Simulation summary

With DFT (r2SCAN), we obtain for Cd$_{5}$SeTe$_{4}$ in I4/mmm (under 1 GPa) a volume of 27 Å³ per atom.
With PBE+D3(BJ), we obtain for W4S7Te in Cm a shortest distance from Te to its first shell of neighbours of 2.707 Å and a longest distance from Te to its first shell of neighbours of 2.709 Å.
Calculations on a sheet of CaZnCl4 (+3% biaxial strain in its plane) with PET-OMat-S (machine-learned potential) yield an energy relative to the unstrained cell of 8.958 meV/atom and a mean in-plane stress, positive in tension of 1.052 N/m.
With r2SCAN+rVV10, we obtain for Co$_{2}$Al in P$\bar{3}$m1 a density of states within about 0.2 eV of the Fermi level of 0.506 states/eV per atom, a spin polarisation near the Fermi level of -33.52 % and a largest spin moment on one atom of 2.238 μB.
With TPSS, we obtain for In2CuSn3 in P63/mmc (remark: doubtful: it includes the strain energy of another functional's geometry) an energy of formation of 0.1 eV per atom.
With MS2, we obtain for NaCaIn3P4 in P-43m (on the lattice of NaSrIn3P4) a computed smallest direct gap of 0.607 eV.
Calculations on Sr$_{2}$ZrRuO$_{6}$ in P4/mmm (initial symmetry P4/mmm) with DFT (PBE) yield a density of states at the Fermi level of 0.264 states/eV per atom, a spin polarisation near the Fermi level of -80.79 % and a largest spin moment on one atom of 1.097 μB.
With PET-OMat-S (machine-learned potential), we obtain for Hf$_{2}$N$_{2}$S in P6$_{3}$/mmc (biaxially strained by -4.5% in the (0001) plane) a lowest optical phonon at the zone centre (negative if imaginary) of 53.12 cm⁻¹.
With DFT (PBEsol), we obtain for NaScTi2O6 in P4/mmm a lowest optical phonon at the zone centre (negative if imaginary) of -266.2 cm⁻¹.
Calculations on zinc-blende InP (uniaxially strained by -1% along [111]) with DFT (PBEsol) yield a mean electron mass of 0.05 electron masses. In experiments on unstrained InP (zincblende, F-43m), the electron mass is 0.077 m_e (300 K).
Calculations on SnSiGeO$_{6}$ in P1 (biaxially strained by +2.4% in the (010) plane) with DFT (PBEsol) (remark: doubtful) yield a hole mass (harmonic mean over directions) of 5.234 m_e.
With PET-OMat-S (machine-learned potential), we obtain for CaCu5-type YCu$_{5}$ (biaxially strained by -1% in the (0001) plane) an energy relative to the unstrained cell of 1.648 meV/atom and a mean in-plane stress, positive in tension of -1.829 GPa.